Computed values

With RPBE//rev-vdW-DF2, we obtain for Mo(CO)5 on Si-terminated hexagonal MoSi2(10-11) (remark: the same calculation in rev-vdW-DF2 missed its lab check; the surface itself rearranges) a formation energy taking Mo(s), CH4(g), H2O(g) and H2(g) as the reference states of 10.48 eV.